crystal	theory	remark	result
oxygen vacancy in amorphous indium–gallium–tin oxide (In:Ga:Sn atomic ratio 1:1:1)	r²SCAN	a learned potential made the glass; probably too shallow; leaves out levels buried in the valence band; some of its traps are shallow in r2SCAN, and may ionise in a larger cell	standard deviation over sites of the filled Kohn-Sham defect level (charge 0) 0.29 eV
oxygen vacancy in amorphous indium–gallium–tin oxide (In:Ga:Sn atomic ratio 4:1:1)	HISS	a learned potential made the glass; leaves out levels buried in the valence band; some of its traps are shallow in r2SCAN, and may ionise in a larger cell	standard deviation over sites of the filled Kohn-Sham defect level (charge 0) 0.50 eV
a-In-Si-O (In:Si = 5:1) containing an H_i defect	DD-PBE0	a learned potential made the glass; not checked against measurements; leaves out levels buried in the valence band; some of its traps are shallow in r2SCAN, and may ionise in a larger cell	standard deviation over sites of the filled Kohn-Sham defect level (charge -1, as a hydroxyl beside two trapped electrons) 0.39 eV
V_O in a-SnO₂	HSE06 (relaxed in HSE06)	a learned potential made the glass; probably too shallow; leaves out levels buried in the valence band; some of its traps are shallow in r2SCAN, and may ionise in a larger cell	standard deviation over sites of the filled Kohn-Sham defect level (charge 0) 0.32 eV
V_O in a-In-Si-O (In:Si = 14:1)	HSE06	a learned potential made the glass; probably too shallow; leaves out levels buried in the valence band; some of its traps are shallow in r2SCAN, and may ionise in a larger cell	standard deviation over sites of the filled Kohn-Sham defect level (charge 0) 0.45 eV
H_O (one H on an O site) in amorphous In-W-Zn oxide with In:W:Zn = 3:1:2	HSE06 (relaxed in HSE06)	a learned potential made the glass; not checked against measurements; leaves out levels buried in the valence band	standard deviation over sites of the filled Kohn-Sham defect level (charge -1) 0.34 eV